| crystal | case | theory | remark | z coordinate relative to the highest non-hydrogen atom of the slab without adsorbate [Å] |
|---|---|---|---|---|
| amorphous Al₂O₃ bearing 7.2 fluorine atoms per square nanometer | F atom (bonded to Si, and to Al of the surface; F-Si 1.73 Å, F-surface Al 1.98 Å) of intact adsorbed SiF4, coverage 0.90 per nm² | r2SCAN+rVV10 | one small patch, and a learned potential made the glass; the surface is metastable, as it has a lower form; at best metastable, as a reacted form is lower; a bond of the surface opens | -1.5 |
| hydroxylated m-ZrO₂(1̄11) slab with 4.5 bridge-bonded OH per nm² of surface | Cl atom (in C3H7Cl2Si; bonded to Si, and to Zr of the surface; Cl-Si 2.20 Å, Cl-surface Zr 2.74 Å) of reacted Si(nPr)Cl3 (split into C3H7Cl2Si (on O and Zr) and Cl (on Zr)), coverage 0.75 per nm² | r2SCAN+rVV10 | other products may be lower | 1.4 |
| bare, unpassivated (110) NiAl | O atom (bonded to C; O-C 1.14 Å; one of 2 alike) of intact adsorbed Ni(CO)4, coverage 1.08 per nm² | r2SCAN+rVV10 | partly dissociated, with a bond stretched by over 18%; at best metastable, as a reacted form is lower | 3.7 |
| bare Ru(0001) | C atom (bonded to 2 C and N, and to Ru of the surface; C-C 1.42 to 1.44 Å, C-N 1.42 Å, C-surface Ru 2.35 Å) of intact adsorbed benzotriazole, coverage 0.99 per nm² | r2SCAN+rVV10 | - | 2.1 |